NbFeRhPt in Pmmm, orthorhombic | r2SCAN meta-GGA (remark: metallic, and in good metals electrons carry most of the heat) | B/G ratio: 1.87 | longitudinal sound velocity: 5.57 km/s | shear sound velocity: 3.12 km/s | mean sound velocity vm: 3.47 km/s | Debye characteristic temperature: 423 K | minimum lattice thermal conductivity: 1.1 W m-1 K-1